First-principles data

[DFT (r2SCAN)] CoCs2O2 (C2/c, no. 15): density = 4.89 g/cm³, energy above competing phases = 86 meV/atom, cohesive energy = 3.60 eV/atom